ordered BaTe0.25Se0.5S0.25 [Imma], (013) surface plane, top layer a half-occupied layer of Ba, then Te2SeS, from the bulk band edges by r²SCAN+rVV10 → ionization energy 4.0 eV